Computed values

surface Si vacancy on C11b WSi2(110) with Si/W termination, bulk-truncated surface
functional: r2SCAN + transition-state theory with r2SCAN vibrations
remark: this method missed its lab check on pure metals' adatoms; this ideal face wouldn't be stable in equilibrium
log10 of the defect diffusion coefficient along [-110] in cm²/s at 300 °C: -8.7